Computed values

BMe3 adsorbed on bare monoclinic ZrO2(-111), intact molecule, surface coverage 0.75 nm^-2
functional: rev-vdW-DF2//r²SCAN+rVV10
remark: not checked against measurements
adsorbate binding energy E_b (more negative = stronger binding): -1.13 eV

SiH4 adsorbed on Rh(211) with an Cl precoverage of 5.6 nm⁻², slab cell with a surface area of 1.07 nm²
functional: optB88-vdW//rev-vdW-DF2
remark: the same calculation in rev-vdW-DF2 missed its lab check on clean surfaces; an adsorbed state may be short-lived; only a state on top of the layer, and a chemisorbed one may have been missed; it may split as it lands
adsorption energy ΔE_ads (exothermic negative): -0.25 eV

iPrOH adsorbed on chlorinated rutile TiO2(110), with 2.6 terminal Cl and 2.6 bridging Cl per nm², intact molecule, surface coverage 0.87 nm^-2
functional: HSE06-D3//r²SCAN+rVV10
remark: not checked against measurements; depends on the slab's thickness
adsorbate binding energy E_b (more negative = stronger binding): -1.66 eV

AlH(CH3)2 adsorbed on Al-terminated RuAl(100) precovered with 1.9 chd per nm², 1.61 nm² cell, chd: 1,3-cyclohexadiene
functional: optB88-vdW//rev-vdW-DF2
remark: the same calculation in rev-vdW-DF2 missed its lab check on clean surfaces
adsorption energy ΔE_ads (exothermic negative): -2.07 eV

H2O2 on the clean rutile SnO2(110) surface, intact molecule, surface coverage 0.78 nm^-2
functional: rev-vdW-DF2//r²SCAN+rVV10
remark: depends on the slab's thickness; at best metastable, as a reacted form is lower in r2SCAN+rVV10
adsorbate binding energy E_b (more negative = stronger binding): -1.40 eV

aniline adsorbed on fluorinated MgO(111), with 13.1 bridging F per nm², intact molecule, surface coverage 1.09 nm^-2
functional: HSE06-D3//r²SCAN+rVV10
remark: not checked against measurements
adsorbate binding energy E_b (more negative = stronger binding): -0.67 eV

SiH3CH2CHCH2 adsorbate on the Co/Si-terminated CoSi2(110) facet
functional: r²SCAN+rVV10//rev-vdW-DF2
remark: the same calculation in rev-vdW-DF2 missed its lab check
adsorption energy ΔE_ads (exothermic negative): -1.53 eV
energy of formation from CH4(g), SiH4(g) and H2(g): 1.87 eV

PtF6 adsorbed on Si-terminated PtSi(011) (axes b < a < c) precovered with 3.8 CH3 per nm², slab cell with a surface area of 1.58 nm²
functional: rev-vdW-DF2
remark: this method missed its lab check on clean surfaces; an adsorbed state may be short-lived; it may split as it lands
adsorption energy ΔE_ads (exothermic negative): -6.85 eV